Calculated properties

ordered Ga0.6Al0.4P0.8As0.2 in No. 160; PBE (remark: without LO-TO splitting); highest optical phonon frequency at Γ: 439 cm^-1
VGaSb in No. 151; PET-OMat-S (machine-learned potential) (remark: without LO-TO splitting); highest optical phonon frequency at Γ: 245 cm^-1